Formula; Space group; Case; Method; Remark; Result
Si(111) slab with H atoms on the remaining surface sites; -; band of the Si-H stretch of SiH bonded to three Si (one mode per cell) at the reacting site after the step Si2H6(g) → Si2H5* + H* (at two neighbouring top atoms (bare Si and bare Si)), 1.2 nm² cell; PBEsol; the product may have lower forms; mean length of the stretching bonds 1.509 Å
tetragonal SrTiO3; I4/mcm; vanadium (V, which isn't a vacancy) on Ti's site, charge -1, spin 1, about C1 symmetry; r²SCAN on HSE06 geometries; some of the distortion may be the host's own; "net spin on all the O atoms 0.08 electrons; net spin on all the Sr atoms 0.01 electrons; net spin on all the Ti atoms 0.33 electrons; net spin on all the V atoms 1.58 electrons"
MgZn3Se4; P-43m; vanadium (V, which isn't a vacancy) on Zn's site, an ordered alloy; HSE06; "less sure for a partly filled d or f shell; the host's gap may be too narrow; this method missed its lab check"; "transition level above valence band (+1/0) 1.42 eV; transition level below conduction band (+1/0) 1.22 eV"
second transition state in the aqueous cleavage of the Si-O bond of Si(OH)2-O in the ring Si(OH)2O(SiH2O)4 (a cluster model of SiO2) by HF with HCl; -; "3 further explicit waters, etchant at 1 mol/L, its parts already together, associative path; at this point: H transfer"; B3LYP-D4/C-PCM; -; "Si-O distance (bond to the leaving group) 1.819 Å; magnitude of the imaginary frequency 281 cm-1"
Zr_Si defect 3.0 Å beneath the Co/Si-terminated (100) surface of CoSi; -; -; BEEF-vdW on rescaled rev-vdW-DF2 geometries; the same calculation in rev-vdW-DF2 missed its lab check on pure metals; segregation energy (from the like site 4.4 Å deep, negative if this site is favored) -0.15 eV
β-Si3N4(10-10) surface with 4.5 NH2 groups and 4.5 NH groups per nm²; -; "etch step (*N)2SiF2 + HF(g) → (*N)SiF3 + *NH (HF breaking the Si-N back bond; once the site has reacted with 1 HF), 1.32 nm² cell"; HSE06-D3(BJ)//r²SCAN+rVV10; not checked against measurements; "adsorption energy before reaction (negative if bound) -0.87 eV; reaction energy (from the separated reactants to the product) -1.04 eV"
diamond-cubic Ge; Fd-3m; Au on Ge's site, at the measured lattice, charge -2, spin 1/2, about Cs symmetry, nucleus: Ge with 4 Ge at 2.45 to 2.46 Å, 6.03 Å from the atom with the most spin, mean of 2 alike; HSE06; "sensitive to the k-mesh; the isotropic part lacks core polarization"; "isotropic ⁷³Ge hyperfine coupling a -16.4 MHz; axial ⁷³Ge hyperfine coupling b (A∥ = a + 2b) -1.96 MHz"
free-standing (101) slab of polar orthorhombic (Pca21) Hf0.5Zr0.5O2 with 8 cation layers; -; polar axis c, Hf and Zr in alternate planes, with 2 H2O taken up on each face per 37 Å² cell; LDA on r²SCAN+rVV10 geometries; "not checked against measurements; it may have no barrier to the lower form; sensitive to the arrangement of H; only metastable"; vacuum level at the polarization's positive face minus that at its negative face -1.85 eV
polar Pca2₁ phase of ZrO2 with 3.12 cat.% Y and Cl on 1.56% of anion sites; -; stress-free, one quasi-random Zr31YO63Cl cell, single domain, axis 1 the long one and 3 along the polarization as counted from fluorite; r2SCAN; not checked against measurements; "elastic constant C11 340 GPa; elastic constant C22 368 GPa; elastic constant C33 362 GPa; elastic constant C23 119 GPa; elastic constant C13 95 GPa; elastic constant C12 130 GPa"
inward diffusion of S at the Nb(110) surface; -; 1.6 S atoms/nm², from its most stable site up to 2.15 Å deep to that 2.15 to 4.3 Å deep; RPBE on rescaled rev-vdW-DF2 geometries; "not checked against measurements; a host atom moved far off its site"; overall barrier (without zero-point energy) 1.81 eV
cubic Y2O3; Ia-3; Al on Y's site, charge +2, spin 1, on the Y site with 6 O at a mean 2.28 Å, about C2 symmetry; DD-PBE0 on HSE06 geometries; -; "net spin on all the Al atoms -0.01 electrons; net spin on all the O atoms 2.07 electrons; net spin on all the Y atoms -0.06 electrons"
amorphous InGaZnO4 surface with 6.9 OH groups per nm²; -; band of the O-H stretch of OH bonded to Ga and In (one mode per cell) at the reacting site after the step O-H* + O-HfCl3* → (O)2HfCl2* + HCl (earlier: HfCl4 binds at O-H and loses Cl as HCl), 1.2 nm² cell; rev-vdW-DF2; "such values missed their lab check in r2SCAN+rVV10; one small patch, and a learned potential made the glass; the product may have lower forms"; harmonic wavenumber 3659 cm-1
reaction Rh(MeCp)(chd)* → Rh(cyclo[C(CH2)CHCHCHCH])(chd)* + H* on Rh(111) precovered with 5.7 NH per nm²; -; 1.57 nm² cell, chd: 1,3-cyclohexadiene; harmonic transition-state theory on rev-vdW-DF2; "this method missed its lab check on clean surfaces' barriers; the barrier may be far too high, as the path may not begin at the reactant's lowest pose; may be too fast, as any rise to the separated fragments isn't counted"; "log10 of the forward rate constant in s⁻¹ (200 °C) 2.9; log10 of the forward rate constant in s⁻¹ (300 °C) 4.6; log10 of the forward rate constant in s⁻¹ (400 °C) 5.8"
initially bare TiN(100), then modified (N replaced by 3 F: 2.8 per nm²); -; recoil ejection of TiF4 from the surface, kick along the outward normal to the group TiF4 as a whole with ligands that it shared with its neighbours, which has 1 Ti-N and 4 F-Ti bonds to the surface and whose Ti lies 0.20 Å below the highest atom, 0.71 nm² cell at 0 K, one trajectory after a recoil of 9.062 eV; r²SCAN molecular dynamics; -; "force pulling the TiF4 back (at 15.37 fs) 5.43 eV/Å; force pulling the TiF4 back (at 32.11 fs) 2.44 eV/Å; force pulling the TiF4 back (at 51.76 fs) 1.74 eV/Å; force pulling the TiF4 back (at 74.22 fs) 0.87 eV/Å; force pulling the TiF4 back (at 96.67 fs) 0.54 eV/Å; force pulling the TiF4 back (at 120.72 fs) 0.19 eV/Å"
amorphous phase of In-Ga-Zn-O with 3:1:1 cation stoichiometry; -; "O atom (of a hydroxyl; neighbours Zn at 1.97 Å (which has 4 O), In at 2.17 Å (6 O), In at 2.60 Å (6 O); H at 0.975 Å; 0.98 Å from the defect) at interstitial H (charge -1; as a hydroxyl; nearest metals Zn at 2.4 Å, In at 2.6 Å, Ga at 2.6 Å, In at 2.7 Å and In at 2.9 Å)"; HSE06 on r²SCAN geometries; "such values missed their lab check; a learned potential made the glass; metals trap two of the electrons, and in HSE06 such forms are almost never as stable as charge +1; includes a lasting rearrangement of the glass"; "quadrupole coupling C_Q of ¹⁷O -5.22 MHz; field-gradient asymmetry η 0.26"
amorphous HfO2 with 6.7 OH per nm², then with OH replaced by F at 3.3 per nm²; -; recoil ejection of HfF2 from the surface, kick along the outward normal to the group HfF2 as a whole with ligands that it shared with its neighbours, which has 4 Hf-O and 1 F-Hf bonds to the surface and whose Hf lies 1.91 Å below the highest atom, 1.19 nm² cell at 0 K, one trajectory after a recoil of 13.9 eV, the departing fragment being the kicked atoms with any ligands that hung on them, less any that have broken away; r²SCAN molecular dynamics; "may be off, as the trajectory didn't conserve energy well; a learned potential made the glass"; force pulling the departing fragment back (at 263.28 fs) -0.22 eV/Å
aqueous cleavage of the Ge-Ge bond of GeH-Ge at a corner of a ten-atom cage cut from germanium and capped with H, as on a (111) face (a cluster model of germanium) by F⁻; -; 3 further explicit waters, etchant at 1 mol/L, direct path with no adduct; ωB97M-V/C-PCM//B3LYP-D4; "this method missed its lab check; ωB97M-V's barriers for Ge and SiGe are far above those from measured etch rates"; "Gibbs energy barrier at 25 °C (largest rise from the reactants or any minimum reached first) 149.5 kJ/mol; log10 of the Eyring rate per bond in s⁻¹ (25 °C, 1 mol/L of etchant) -13.4"
Si–Si bond cleavage in the SiGe cluster model SiF3-Si(SiH3)2GeH3 by F⁻ in aqueous solution; -; 3 further explicit waters, etchant at 1 mol/L, associative path; ωB97M-V/SMD//B3LYP-D4; "this method missed its lab check; the vibrations don't confirm a saddle"; Gibbs energy of the third transition state relative to the separated reactants (Si-Si breaks, 25 °C) 15.7 kJ/mol
reaction Al(CH3)3* → Al(CH3)2* + CH3* on Al/Ni-terminated NiAl(110) precovered with 3.0 (EtCp) per nm²; -; 1.64 nm² cell; harmonic transition-state theory on rev-vdW-DF2; "this method missed its lab check on clean surfaces' barriers; the saddle has no imaginary mode on a rigid slab; the layer rearranges into a higher form than its reference, and a lower one may exist; any barrier to entering the layer is left out"; log10 of the reaction probability per collision from the gas (300 °C, if the layer doesn't block it) -7.6
cadmium selenide (CdSe); P6_3mc, No. 186; wurtzite structure, in shear on (10-10) along [-12-10], other stresses relaxed; PBEsol; not checked against measurements; engineering shear strain at the peak stress 28 %
yttrium-doped HfO2 in the polar Pca2_1 phase, Y on 6.25% of cation sites with compensating V_O on 1.56% of O sites; -; (111) film at +3% biaxial strain, one quasi-random Hf30Y2O63 cell; r²SCAN+rVV10; -; "mean polar displacement of the anions from their fluorite sites 0.221 Å; mean in-plane stress (positive if tensile) 8.4 GPa"
rutile GeO2; P4_2/mnm, No. 136; Cd dopant on a Ge site (Cd_Ge); DD-RSH-CAM; a further charge may be stable; "highest stable charge 0.00 e; lowest stable charge -2 e"
bare AlN(10-10); -; ordered monolayer of the thiol C10H5F17S (R-SH → RS* + H*, R = 1H,1H,2H,2H-perfluorodecyl, H* on a surface anion); optB88-vdW on rev-vdW-DF2 geometries; "this kind of calculation missed its lab check; at one density or more, a packing with broken molecules is lower, so the layer may not last"; packing density with the lowest energy per molecule (out of 2.16, 2.59 and 3.24) 2.16 molecules/nm²
aqueous cleavage of the Ga-N bond of [Ga(OH)3-NH2]⁻ (a cluster model of GaN in an alkali) by F⁻; -; 3 further explicit waters, etchant at 1 mol/L, a path on which the metal first binds the new group; ωB97M-V/C-PCM//B3LYP-D4; "this method missed its lab check; continuum solvation is poor at so high a charge; includes the metal's uptake of water; the metal may hold too few waters"; Gibbs energy of the first transition state relative to the separated reactants (Ga-F forms, 25 °C) 57.1 kJ/mol